| compound | symmetry | case | experimental value | theory | remark | result |
|---|---|---|---|---|---|---|
| W2Ru3Ir3 | P-6m2 | - | - | DFT (PBEsol) | - | wavenumber of the lowest-lying optical phonon at the Brillouin zone centre (negative if imaginary) 113.8 cm⁻¹; phonon resistivity ρph perpendicular to c at T = 300 K 10.96 uOhm cm; phonon-limited resistivity along the c axis at 300 K 10.63 uOhm cm; electron-phonon coupling constant λ 0.234; electron mean free path at 300 K 13.78 nm |
| TaPt2 | Cmcm, No. 63 | uniaxial strain ε = -0.75% along [100] | - | DFT (PBEsol) | - | DOS within ~0.2 eV of EF 0.419 states/eV per atom; strain energy 9.296 meV atom⁻¹; uniaxial stress σ (positive in tension) -3.249 GPa |
| Ti4WCu3 | P4/mmm | - | - | DFT (PBEsol) | - | wavenumber of the lowest-lying optical phonon at the Brillouin zone centre (negative if imaginary) 74.98 cm⁻¹ |
| Na2YAsO4 | P2/m | - | - | optB86b-vdW | - | orientationally averaged effective hole mass (harmonic average) 1.046 mₑ |
| AlN | R3m, No. 160 | uniaxial strain ε = -1.6% along [0001] | unstrained AlN (P63mc): band gap = 6.02 eV (298 K, direct) | PBEsol+D3(BJ) | - | computed Eg 3.60 eV |
| Ca2CuB | R3m, No. 160 | - | - | SevenNet-l3i5 (machine-learned potential) | - | volume per atom 23.0 Å³ per atom |
| RbK3Na2As2 | P3m1, No. 156 | uniaxial strain ε = -2% along [11-20] | - | HSE06 hybrid DFT | - | wavenumber of the lowest-lying optical phonon at the Brillouin zone centre (negative if imaginary) 49.62 cm⁻¹ |
| KHClI | Pm, No. 6 | at a pressure of 8 GPa | - | DD-r²SCANH | - | computed direct band gap 5.593 eV |
| IrCu2Al3 | P-3m1, No. 164 | - | - | DFT (PBEsol) | - | DOS within ~0.2 eV of EF 0.267 states/eV per atom; G_Hill 62.77 GPa; Young's modulus (Voigt–Reuss–Hill average) 167.3 GPa; elastic stiffness constant C11 278.4 GPa; elastic stiffness constant C12 127.6 GPa; elastic stiffness constant C13 91.68 GPa |
| Fe3PdC | Pm-3m, No. 221 | - | - | r2SCAN meta-GGA | without LO-TO splitting | highest-frequency Γ mode without LO–TO splitting 692 cm⁻¹ |
| Ca4Mg | I4/m, No. 87 | - | - | r2SCAN meta-GGA | - | D_calc 1.585 g cm⁻³; average nearest-neighbor distance 3.448 Å |
| Ga2Al3As4Sb | R3m, No. 160 | - | - | PET-OMat-S (machine-learned potential) | - | volume per atom 24.9 Å³ per atom |
| BaSr2SnN | P4/mmm, No. 123 | - | - | LAK | - | E_f -0.63 eV/atom |
| BaPdBi2O6 | R3, No. 146 | - | - | SevenNet-l3i5 (machine-learned potential) | - | volume per atom 17.1 Å³ per atom |
| CaSiN2 | I-42d, No. 122 | at a pressure of 15 GPa | CaSiN2 (orthorhombic, Pbca) at ambient pressure: optical gap = 4.16 eV (powder, diffuse reflection spectrum) | HSE06 hybrid DFT | - | computed Eg 5.57 eV |
| Rb2ZnO2 | Ibam | on the lattice of K2ZnO2 | - | LAK | - | computed Eg 3.31 eV |